At the r²SCAN level, an O atom (bonded to 1 Ga and 3 Zn; 3.52 Å from the defect) at interstitial H (charge +1; as a hydroxyl; nearest metals Zn at 2.5 Å, Zn at 2.5 Å, In at 2.6 Å, Zn at 2.7 Å and In at 2.7 Å) in a-InGaZnO (In:Ga:Zn = 1:1:4) (remark: not checked against measurements; a learned potential made the glass; includes a lasting rearrangement of the glass; without the cell's charged background, about 0.2 eV higher per unit of positive charge; with the core hole its sign may differ) shows an O 1s XPS binding energy shift (initial-state approximation) referenced to the mean of all O sites in the defect-free film of -0.03 eV and a change in the atom's initial-state O 1s binding energy on introducing the defect of -0.04 eV.
At the HISS level, fluorine incorporated in place of oxygen in an amorphous oxide of In, Ga and Zn in the atomic ratio 4:1:1 (mean value over the sites) (remark: a learned potential made the glass; not checked against measurements; some sites trap no further electrons; some of its traps are shallow in r2SCAN, and may ionise in a larger cell) shows a transition level (+/-) below E_c of -0.96 eV.
According to harmonic transition-state theory on rev-vdW-DF2, the elementary step CH₃OH* + F* → CH₃O* + HF* on Ir(111) (remark: this method missed its lab check on barriers; a lower minimum lies just before the saddle) has a log10 of the forward rate constant in s⁻¹ at 200 °C, per site at unit coverages of 12.3, a log10 of the forward rate constant in s⁻¹ at 300 °C, per site at unit coverages of 12.6 and a log10 of the forward rate constant in s⁻¹ at 400 °C, per site at unit coverages of 12.8.
At the PW6B95-D3(BJ)//ωB97X-D3(BJ) level, the reaction of IrF₆ with HI to form IrF₅I and HF in the gas phase (remark: the same calculation in ωB97M-V missed its lab check on activation energies; strong spin-orbit coupling is left out) shows a transition-state enthalpy at 298 K (relative to the separated reactants, quartet path, step 1 of 2) of 3.4 kJ/mol.
According to GGA-PBEsol, B at the Σ5 (310)[001] symmetric tilt grain boundary in fcc Cu (one solute atom per 0.81 nm²) (remark: only its sign in r2SCAN was checked against measurements) has a Δ(2γ_int) per solute atom in the Rice-Wang model, solute at its most stable site on either fracture surface (negative = embrittling) of 0.63 eV.
At the HSE06-D3(BJ)//r2SCAN+rVV10 level, the reaction C4H12NOSi* + H* → C4H13NOSi at a full inhibitor layer of bis(dimethylamino)dimethylsilane (bound by SiMe2(NMe2)2 + H* → SiC4H12N* + C2H7N; 2.1 per nm²) on amorphous SiO₂ with 4.1 OH/nm² (cell footprint 1.45 nm²) (remark: r2SCAN+rVV10 missed its lab check on layers' densities and losses; one patch of a glass that a learned potential made; the adsorbed product is no minimum; the slab has a lower form) shows a reaction energy before product desorption of 1.77 eV and a by-product desorption energy of 0.67 eV.
According to LAK on r2SCAN geometries, an In atom (with a share of the trapped electrons; neighbours O at 2.09, 2.12 and 2.19 Å; nearest metal Zn at 2.65 Å; 1.49 Å from the defect) at an O vacancy (charge 0; the missing O was bonded to 1 In and 3 Zn; nearest metals In at 1.5 Å, Zn at 2.0 Å, Zn at 2.1 Å, Zn at 2.2 Å and Ga at 3.9 Å) in amorphous InGaZnO4 (remark: such values missed their lab check, which had only other elements; a learned potential made the glass) has a C_Q (e²qQ/h) of ¹¹⁵In of -232 MHz and a quadrupolar asymmetry parameter η_Q of 0.66.
According to PW6B95-D3(BJ)//ωB97X-D3(BJ), the gas-phase reaction MoO2Br2 + HOSiH2OSiH2OH → MoO(OSiH2OSiH2OH)(OH)Br2 (second reactant: a molecular model of a pair of neighbouring silanols; surface modeled: silica) (remark: not checked against measurements; a proton relay through the neighboring OH wasn't searched, and can be far lower; another of the model's groups binds in the highest saddle, which may lie too low) has a ΔH‡(298 K) relative to separated reactants on the singlet surface of 27.0 kJ mol⁻¹.